DFT-r2SCAN gives Ti3Fe3As2P in P-6 a formation energy per atom of -0.69 eV per atom.